DFT results

Calculations on a free-standing (011) film of 8 cation layers cut from monoclinic (P21/c) HfO2 (with 4 H2O taken up on each face per 37 Å² cell) with r2SCAN+rVV10 (remark: the same calculation in HSE06 missed its lab check; some molecules are loosely bound and turn easily; sensitive to the arrangement of H; the k-mesh can miss a band edge) yield a depth of the bulk valence band maximum below the average of the two surface vacuum levels of 5.23 eV.
Calculations on an isolated slab with 6 metal-atom layers built from bulk P42/nmc Hf0.5Zr0.5O2 in the (110) orientation (indexed on a 3.6 × 3.6 × 5.2 Å cell, Hf and Zr in alternate planes, in-plane lattice relaxed, with areas as cut, bare) with one-shot HSE06 on r2SCAN+rVV10 orbitals and geometries (remark: this method missed its lab check; the k-mesh can miss a band edge) yield a depth of the bulk valence band maximum below the average of the two surface vacuum levels of 8.98 eV.
Calculations on an unsupported 6-cation-layer ZrO2 (010) slab cleaved from the monoclinic P21/c phase (with 2 NH3 taken up on each face per 27 Å² cell) with one-shot HSE06 on r2SCAN+rVV10 orbitals and geometries (remark: this method missed its lab check; sensitive to the arrangement of H; the k-mesh can miss a band edge) yield a depth of the bulk valence band maximum below the average of the two surface vacuum levels of 5.55 eV.